[DFT-PBEsol] SiC (space group F-43m, #216), pure shear stress on the (001) plane in the [110] direction: true shear stress (at 1.4% shear strain) = 3.41 GPa, true shear stress (at 3.5% shear strain) = 8.49 GPa, true shear stress (at 7% shear strain) = 16.7 GPa, true shear stress (at 10.5% shear strain) = 24.5 GPa, true shear stress (at 14% shear strain) = 31.7 GPa, true shear stress (at 17.5% shear strain) = 37.9 GPa